First-principles data

compound	space group	method	result
MnRhAs	P-62m, hexagonal	r²SCAN	electrons per atom (filled shells, As 4p) 3.8; band centre from the Fermi level (filled shells, As 4p) -4.98 eV
Ti4Ni2As3	Amm2, orthorhombic	r²SCAN	states at the Fermi level 0.57 per eV per atom
Mn3OF6	P1, triclinic	r²SCAN+U	computed band gap 0.7 eV
MgTiIr2	P4/mmm, tetragonal	r²SCAN	states at the Fermi level per eV per atom of its element (Ti 3d) 0.11; states at the Fermi level per eV per atom of its element (Ir 5d) 0.22